Task: estimate the optB86b-vdW result for a bilayer of α-In2Se3-type In2S3 (fourfold side up) on α-In2Se3-type In2S3 (fourfold side down) in AbBcA AcBbA stacking (under a vertical pressure of 2 GPa, sites lettered from the bottom, anions in capitals) (remark: not checked against measurements; a layer's own planes slip at some shifts, so it may keep its form only by symmetry).
Answer: energy (enthalpy) relative to AbBcA BaCcB stacking 225.88 meV per unit cell and interlayer spacing between the facing atomic planes 3.376 Å